Crystal, Case, Method, Remark, C_Q(²H) [MHz], Quadrupole asymmetry parameter η
amorphous InGaZnO4 of low density (4.75 g/cm³), "H atom (of a hydroxyl; nearest O at 0.972 and 2.28 Å; its O has Ga at 1.90 Å (which has 4 O), Zn at 2.07 Å (5 O), In at 2.52 Å (5 O)) at interstitial H (charge -1; as a hydroxyl; nearest metals Ga at 2.5 Å, Zn at 2.5 Å, Ga at 2.9 Å, Zn at 2.9 Å and Zn at 3.2 Å)", LAK on r2SCAN geometries, "such values missed their lab check, which had only other elements; a learned potential made the glass; metals trap two of the electrons, and in HSE06 such forms are almost never as stable as charge +1; includes a lasting rearrangement of the glass", 0.279, 0.05